The (0001) surface of Ti4Al3 in P63/m (11.2 Å film) was studied in LDA, where its electron work function equals 4.49 eV.

Within r2SCAN+SOC, the (001) Cu3 In2 Pd4 surface in C2/m (15.9 Å thick layer) (remark: doubtful: it includes the strain energy of another functional's geometry) is found to have a surface energy γ of 1.48 J/m^2.

the (110) Ag2 V3 surface in I4/mmm (6.4 Å thick layer) was studied in PBEsol, where its mean density of states in a window of roughly ±0.2 eV centred on EF equals 0.801 states/eV per atom.

Within PBEsol, the point defect V(La)^{0} in Ag1 Cu1 Ge2 La1 in I-4m2 (cell size N_atoms = 25) is found to have a mean density of states in a window of roughly ±0.4 eV centred on EF of 0.343 states/eV per atom.

Within HSE06, Sr substituting for Cd in Cu2CdGeTe4 in I-42m (1 in 4) is found to have a calculated largest energy gap near the Fermi level of 0.784 eV and a calculated energy separation between the highest filled and lowest empty states of 0.784 eV.

Au1 Ga6 La1 in P4/mmm was studied in PET-OMAD-S (machine-learned potential), where its E_form equals -0.38 eV atom⁻¹.

Within rev-vdW-DF2, the (11-20) surface of AgCu2 in P-3m1 (6.7 Å film) (remark: doubtful) is found to have an electron work function of 4.53 eV.

the (010) Ca1 K2 S4 Sn2 surface in C2/m (6.0 Å thick layer) was studied in r2SCAN, where its ionization potential equals 4.34 eV.

The point defect Al(Sn) in gray tin (elemental tin) (12.5% Al doping) was studied in rev-vdW-DF2, where its mean density of states in a window of roughly ±0.4 eV centred on EF equals 0.394 states/eV per atom.

Within PBEsol, the (101) In1 Ru4 Sc5 surface in P4/mmm (9.4 Å thick layer) (remark: doubtful) is found to have a mean density of states in a window of roughly ±0.2 eV centred on EF of 0.880 states/eV per atom.

the (11-20) As1 C2 Sn1 Ta4 surface in P-6m2 (8.1 Å thick layer) was studied in r2SCAN (remark: doubtful), where its mean density of states in a window of roughly ±0.2 eV centred on EF equals 0.474 states/eV per atom.

Within r2SCANh, As5 In6 P1 in R3 is found to have a calculated largest energy gap near the Fermi level of 0.775 eV and a calculated energy separation between the highest filled and lowest empty states of 0.775 eV.